Li2MnCr2Ti2(PO4)6 [P-1] by r2SCAN+U → energy separation between the spin-up and spin-down valence band maxima 0.16 eV, onset of opposite-spin states above the bottom of the conduction band 0.01 eV
NbW4Mo3 [Pmmm] by r²SCAN → K0 282 GPa
Ba2AlBi2 [Ibam] by r2SCAN+rVV10 → plasma frequency 2.10 eV, Fermi-surface rms average of vF 3.57 ×10⁵ m/s, resistivity–mean free path product (ρλ) 42.4 ×10⁻¹⁶ Ω m², minimum plasma energy ħω_p 1.82 eV, ωp,max 2.43 eV, product of bulk resistivity and mean free path (ρ0λ) along the optimal axis 37.5 ×10⁻¹⁶ Ω m²
C13H14BrNO3 [C2] by r2SCAN+rVV10 → effective hole mass parallel to b 5.7 mₑ, hole effective mass at 13° from the c axis 8.3 mₑ, hole eff. mass (13° from bc-plane normal) 28 mₑ
Ti8Sb [I4/mmm] by r²SCAN → modulus of rigidity 45.9 GPa, Young's modulus E 122 GPa, Poisson's ratio ν 0.33, D_calc 5.29 g/cc, bulk modulus −V(∂P/∂V) 117 GPa, universal anisotropy 4.7
Sr3AgAl3 [C2/m] by r²SCAN → electric field gradient Vzz at Ag 5.47 ×10²¹ V/m², asymmetry parameter of the electric field gradient at Ag 0.54
C16H24Br2O8 [P-1] by r2SCAN+rVV10 → n-type DOS effective mass 11 mₑ, Nc at 300 K 8.7e+20 cm⁻³, energy separation to the next conduction band 0.41 eV, effective mass (holes) 32 mₑ, valence band DOS mass 13 mₑ, effective DOS Nv (T = 300 K) 1.1e+21 cm⁻³
Y3ZrZn2 [P4/mmm] by r²SCAN → maximum integrated spin magnetization within an atomic sphere 0.75 Bohr magnetons
TiPd2Cu [I4/mmm] by r²SCAN → enthalpy of formation -0.5 eV per atom
C10H10CdI2N10 [P-1] by r2SCAN+rVV10 → 1s orbital population per H atom (occupied states) 0.6, centroid of the occupied H 1s PDOS (E_VBM = 0) -6.79 eV, 5p orbital population per I atom (occupied states) 5.6, centroid of the occupied I 5p PDOS (E_VBM = 0) -0.78 eV
FePd4Cu [Cmmm] by r2SCAN with spin–orbit coupling → magnetocrystalline anisotropy constant 0.21 MJ/m³, magnetocrystalline energy 0.11 meV per magnetic atom, magnetocrystalline anisotropy field μ₀H_A 0.82 T, κ (magnetic hardness) 0.81, BH_max limit 79 kJ/m³, spin magnetization μ₀M 0.63 T
C16H14O5 [P21] by r2SCAN+rVV10 → H–O nearest-neighbor distance 0.98 Å, C–H nearest-neighbor distance 1.08 Å, C–O nearest-neighbor distance 1.21 Å, smallest carbon–carbon separation d_min 1.39 Å
BaSc4Si5O17 [P21/m] by r²SCAN → hole effective mass mh* at 5° from [100] 9.0 mₑ, effective hole mass parallel to b 15 mₑ, hole effective mass at 5° from the c* axis 22 mₑ
K3NpTi2O8 [P-3m1] by r2SCAN+U → 3d orbital population per Ti atom (occupied states) 2.1, centroid of the occupied Ti 3d PDOS (E_VBM = 0) -3.07 eV, 2p orbital population per O atom (occupied states) 4.8, centroid of the occupied O 2p PDOS (E_VBM = 0) -2.70 eV
La2Ga3Ge4 [Cmce] by r²SCAN → plasma frequency 3.28 eV, Fermi-surface rms average of vF 5.99 ×10⁵ m/s, resistivity–mean free path product (ρλ) 30.8 ×10⁻¹⁶ Ω m², minimum plasma energy ħω_p 1.26 eV, ωp,max 4.75 eV, product of bulk resistivity and mean free path (ρ0λ) along the optimal axis 17.0 ×10⁻¹⁶ Ω m²
C7H12Ag3N3O6S [P-1] by r2SCAN+rVV10 → 2p orbital population per N atom (occupied states) 4.4, centroid of the occupied N 2p PDOS (E_VBM = 0) -6.32 eV, 1s orbital population per H atom (occupied states) 0.5, centroid of the occupied H 1s PDOS (E_VBM = 0) -7.26 eV, 3p orbital population per S atom (occupied states) 1.5, centroid of the occupied S 3p PDOS (E_VBM = 0) -7.58 eV
MgMn4S8 [R-3m] by r²SCAN → volume magnetization μ0M 0.19 T, spin polarization P at the Fermi energy -2 %
K3TaPoSe3 [R3m] by r2SCAN with spin–orbit coupling → VB spin splitting 0.00 meV, SOC-induced conduction-band spin splitting 3 meV, spin-splitting strength α in the conduction band 0.08 eV Å
Ca2LaIrO6 [P21/c] by r²SCAN → modulus of rigidity 50.8 GPa, Young's modulus E 135 GPa, Poisson's ratio ν 0.32, D_calc 6.15 g/cc, bulk modulus −V(∂P/∂V) 128 GPa, universal anisotropy 0.43
ZrAuZn11 [C2/m] by r²SCAN → DOS at the Fermi level (SOC included) 0.21 per eV per atom
SrPtSi2 [Cmcm] by r²SCAN → 5d orbital population per Pt atom (occupied states) 9.0, mean energy of the filled platinum 5d states measured from the Fermi level -4.38 eV, 3p orbital population per Si atom (occupied states) 3.1, mean energy of the filled silicon 3p states measured from the Fermi level -3.36 eV
Rb8In11 [R-3c] by r²SCAN → electronic density of states at the Fermi level N(EF) 0.24 per eV per atom
MgZn2S3 [Imm2] by r2SCAN with spin–orbit coupling → ΔSO 0.061 eV, VB spin splitting 0.00 meV, SOC-induced conduction-band spin splitting 0.00 meV
SrBiIn2O6 [R3] by r²SCAN → mn* parallel to the (001) plane 2.9 mₑ, effective electron mass in the c direction 3.4 mₑ
Sc5Au4Al [P4/mmm] by r²SCAN → modulus of rigidity 38.4 GPa, Young's modulus E 103 GPa, Poisson's ratio ν 0.34, D_calc 8.90 g/cc, bulk modulus −V(∂P/∂V) 107 GPa, universal anisotropy 1.4
YPd4GaAl2 [R-3m] by r²SCAN → ε2 at 0.5 eV excluding the intraband (Drude) term 100, ε2 at 0.75 eV excluding the intraband (Drude) term 64, ε2 at 1 eV excluding the intraband (Drude) term 34, ε2 at 1.25 eV excluding the intraband (Drude) term 26, ε2 at 1.5 eV excluding the intraband (Drude) term 15, ε2 at 2 eV excluding the intraband (Drude) term 9.0
S [P3221] by HSE06 → calculated bandgap 2.9 eV; vs experiment: S (native sulfur, Fddd): band gap 2.6 eV (approximate)
MnPt4Zn3 [I4/mmm] by r²SCAN → Pt–Zn nearest-neighbor distance 2.65 Å, Mn–Pt nearest-neighbor distance 2.69 Å
CaPuTiO6 [P-31c] by r²SCAN → volume magnetization μ0M 0.19 T
CrNb2S6 [C2/m] by r2SCAN+rVV10 → mean Bader charge on chromium atoms 1.35 e, mean Bader charge on niobium atoms 1.95 e, mean Bader charge on sulfur atoms -0.87 e
Y3GaTe6 [Cmc21] by r2SCAN+rVV10 → VB1–VB2 splitting 0.14 eV
AuBr [P42/ncm] by r2SCAN+rVV10 → dE_g/dP -35.3 meV/GPa, calculated volume deformation potential of the band gap aV 0.72 eV, calculated logarithmic volume derivative of the minimum direct bandgap 0.72 eV, bulk modulus −V(∂P/∂V) 20.5 GPa